According to r²SCAN, BaLi₂F₄ in I-42d has a density of 3.80 g/cm³, an energy above competing phases of 109 meV/atom and a cohesive energy of 4.75 eV/atom.
At the r²SCAN level, IrSc₂Y in Pnma shows a density of 6.63 g/cm³, an energy above competing phases of 48 meV/atom, a cohesive energy of 5.45 eV/atom and a states at Fermi level of 0.94 per eV per atom.
At the PBE level, LiBr·H2O in Pmma shows a density of 2.62 g/cm³, an energy above competing phases of -1 meV/atom and a cohesive energy of 3.39 eV/atom. When LiBr(H2O) (phase not stated) is measured, the density is 2.51 g/cm³.
At the r²SCAN level, Ni₁₂Mg₂Lu₂As₃ in R-3m shows a density of 8.86 g/cm³, an energy above competing phases of 166 meV/atom, a cohesive energy of 4.34 eV/atom and a states at Fermi level of 0.80 per eV per atom.